## Ti2Sb3Se2S2 in P-1, (001) surface
r2SCAN+D4 results
surface formation energy: 0.15 J m-2